First-principles data

| formula | system | theory | remark | dissociation energy at 0 K [eV] |
|---|---|---|---|---|
| gas-phase dissociation TMDSO⁺ → CH3SiHOSiH(CH3)2⁺ (rearranged) + CH3 | parent molecule: 1,1,3,3-tetramethyldisiloxane | ωB97M-V//ωB97X-D3(BJ) | not checked against measurements | 0.69 |
| the gas-phase dissociation HfCl(NMe2)⁺ → Hf(NMe2)⁺ + Cl | - | ωB97M-V//ωB97X-D3(BJ) | not checked against measurements | 4.49 |
| gas-phase dissociation AlMe3(py)⁻ → AlMe2(py) + CH3⁻ | py: pyridine | ωB97M-V//ωB97X-D3(BJ) | not checked against measurements | 3.85 |
| the gas-phase dissociation Zr(MeCp)⁺ → Zr + MeCp⁺ | - | ωB97M-V//ωB97X-D3(BJ) | not checked against measurements; an atom's spin-orbit lowering may be too small; a ground state's spin is unsure | 6.65 |
| gas-phase dissociation CuCp(C2Me2)⁺ → CuCp⁺ + MeC≡CMe | C2Me2: 2-butyne | ωB97M-V//ωB97X-D3(BJ) | not checked against measurements | 2.19 |
| the gas-phase dissociation W(C6H6)(CO)2⁻ → W(CO)2⁻ + C6H6 | - | ωB97M-V//ωB97X-D3(BJ) | not checked against measurements; spin-contaminated | 3.34 |
| the gas-phase dissociation Nb(NtBu)F2⁺ → NbF2 + NtBu⁺ (rearranged) | - | ωB97M-V//ωB97X-D3(BJ) | not checked against measurements | 3.42 |
| cleavage of free WCl₅(OH)⁺ into WCl₄(OH) and Cl with the charge retained on the Cl fragment | - | ωB97M-V//ωB97X-D3(BJ) | not checked against measurements | 4.97 |
| gas-phase dissociation SiF2(OiPr)⁺ → SiF2 + OiPr⁺ (rearranged) | - | ωB97M-V//ωB97X-D3(BJ) | not checked against measurements; unsure, as CCSD(T) disagrees | 0.82 |
| gas-phase dissociation Si(NH2)(NMe2)3⁺ → Si(NH2)(NMe2)2 + NMe2⁺ | - | ωB97M-V//ωB97X-D3(BJ) | not checked against measurements; a ground state's spin is unsure; the ion is taken intact, though it has a lower isomer | 5.89 |
| gas-phase dissociation nPr⁺ (rearranged) → CH3CH2CH + H⁺ | parent molecule: propyl radical | ωB97M-V//ωB97X-D3(BJ) | not checked against measurements; a ground state's spin is unsure | 10.98 |
| the gas-phase dissociation Sn(hmds)2⁺ → Sn(hmds)⁺ + hmds | hmds: bis(trimethylsilyl)amido | ωB97M-V//ωB97X-D3(BJ) | not checked against measurements | 1.80 |
| the gas-phase dissociation TiMeCl3⁺ → TiCl3⁺ + CH3 | - | ωB97M-V//ωB97X-D3(BJ) | not checked against measurements | 1.32 |
| cleavage of free Si(SiCl₃)Cl⁺ into Si(SiCl₃) and Cl with the charge retained on the Cl fragment | - | ωB97M-V//ωB97X-D3(BJ) | not checked against measurements | 8.77 |
| WO₂⁻ + H dissociation channel of isolated WO₂H⁻ | - | ωB97M-V//ωB97X-D3(BJ) | not checked against measurements; a ground state's spin is unsure; spin-contaminated | 3.34 |
| the gas-phase dissociation iPrNH2⁺ → CH3CHNH2 + CH3⁺ | parent molecule: isopropylamine | ωB97M-V//ωB97X-D3(BJ) | not checked against measurements | 4.59 |